Computed values

r2SCAN predicts that 3C-IrSrO3 has a G-modulus of 64 GPa and a Young's modulus E of 172 GPa.
r2SCAN predicts that Y4Sb3O (P4/nmm) has a G-modulus of 40 GPa and a Young's modulus E of 101 GPa.
r2SCAN predicts that K3CuGeSi3 (Pmn21) has a G-modulus of 13 GPa and a Young's modulus E of 33 GPa.
r2SCAN+rVV10 predicts that ZnNaN (I4/mmm, tetragonal) has a G-modulus of 20 GPa and a Young's modulus E of 52 GPa.
r2SCAN gives Zn3Mg4O7 (P63, hexagonal) a G-modulus of 47 GPa and a Young's modulus E of 126 GPa.
r2SCAN predicts that GaNi4Ca (Cmmm, orthorhombic) has a G-modulus of 66 GPa and a Young's modulus E of 171 GPa.
r2SCAN gives Ca2U2O7 (Fd-3m) a G-modulus of 60 GPa and a Young's modulus E of 152 GPa.
r2SCAN gives Pt2FeV3 (P4/mmm, tetragonal) a G-modulus of 95 GPa and a Young's modulus E of 245 GPa.
r2SCAN gives LiRh3Ga2 (P-3m1) a G-modulus of 90 GPa and a Young's modulus E of 232 GPa.
r2SCAN predicts that MgS2O7 (P-1, triclinic) has a G-modulus of 21 GPa and a Young's modulus E of 54 GPa.
r2SCAN predicts that InRu2Cr3Ge (P4/nmm, tetragonal) has a G-modulus of 90 GPa and a Young's modulus E of 211 GPa.
r2SCAN+rVV10 predicts that Tl2Sc5B8 (R-3m, rhombohedral) has a G-modulus of 104 GPa and a Young's modulus E of 250 GPa.
r2SCAN+D4 predicts that Ge4As2Te (R-3m) has a G-modulus of 43 GPa and a Young's modulus E of 104 GPa.
r2SCAN predicts that Co3Rh12Ga (Im-3m) has a G-modulus of 114 GPa and a Young's modulus E of 298 GPa.
r2SCAN+rVV10 predicts that Al2CuCsTe4 (Ima2, orthorhombic) has a G-modulus of 8 GPa and a Young's modulus E of 20 GPa.
r2SCAN+D4 gives Bi3Sb2Br2F13 (Cc, monoclinic) a G-modulus of 18 GPa and a Young's modulus E of 43 GPa.
r2SCAN+U predicts that Ni37PbO38 (R-3, rhombohedral) has a G-modulus of 102 GPa and a Young's modulus E of 263 GPa.
r2SCAN+rVV10 gives BeCdSiTe4 (I-4, tetragonal) a G-modulus of 19 GPa and a Young's modulus E of 48 GPa.
r2SCAN gives NiGeTe (P213) a G-modulus of 51 GPa and a Young's modulus E of 131 GPa.
r2SCAN gives AgLiSe (F-43m, cubic) a G-modulus of 18 GPa and a Young's modulus E of 47 GPa.
r2SCAN predicts that GdLiK2H6 (Fm-3m, cubic) has a G-modulus of 13 GPa and a Young's modulus E of 33 GPa.
r2SCAN predicts that Pd3AsS5 (P212121, orthorhombic) has a G-modulus of 34 GPa and a Young's modulus E of 86 GPa.
r2SCAN predicts that Sc3Hf11C13 (R-3m) has a G-modulus of 160 GPa and a Young's modulus E of 381 GPa.
r2SCAN+rVV10 predicts that chalcopyrite-ordered In0.5Ga0.5As has a G-modulus of 37 GPa and a Young's modulus E of 93 GPa.